crystal & system & method & C-Si distance at the transition state (a bond that the reaction forms) [Å] & Si-F distance at the transition state (a bond that the reaction forms) [Å] & Si-C distance at the transition state (a bond that the reaction breaks) [Å] & F-Si distance at the transition state (a bond that the reaction breaks) [Å] & lower bound on the transition state's imaginary frequency [cm-1] \\
\hline
Si3N4(0001) (beta phase) with surface concentrations of 6.0 × 10¹⁴ F/cm² and 6.0 × 10¹⁴ NH/cm² & ligand transfer F* + Si(CH3)4 → CH3* + SiF(CH3)3, which hands CH3 to a top Si atom (originally bonded to 3 N and 1 F), surface area of 1.50 nm² per cell & r2SCAN+rVV10 & 1.96 & 2.22 & 2.30 & 2.00 & 212 \\